Computed values

AlEt3 adsorbed on Si(110), with one H on each top Si atom, coverage 0.80 per nm², intact / rev-vdW-DF2//r²SCAN+rVV10 (remark: not checked against measurements; counts from the monomer, though the vapour can be largely dimers) / Ead (negative values indicate attraction to the surface): -0.61 eV
atomic N adsorbed on hydroxylated monoclinic HfO2(-111), with 2.3 terminal OH, 2.3 bridging OH and 2.3 H2O per nm², coverage 0.76 per nm² / RPBE-D3//r²SCAN+rVV10 (remark: not checked against measurements; at best metastable, as a reacted form is lower in r2SCAN+rVV10; a bond of the surface opens) / Ead (negative values indicate attraction to the surface): -1.67 eV / ΔE_ads relative to ½ N2(g): 3.39 eV
toluene adsorbed on bare Cu(111), not dissociated, surface concentration 1.14E14 cm-2 / r²SCAN+rVV10 (remark: this method missed its lab check) / Ead (negative values indicate attraction to the surface): -0.91 eV
PF3 adsorbed on Ru(0001) precovered with 5.9 P per nm², 1.02 nm² cell / r²SCAN+rVV10//rev-vdW-DF2 (remark: the same calculation in rev-vdW-DF2 missed its lab check on clean surfaces; the surface itself rearranges; an adsorbed state may be short-lived) / adsorption energy, with more negative values meaning stronger binding: -1.82 eV / ΔE_ads relative to the clean surface (positive = weaker adsorption): 0.42 eV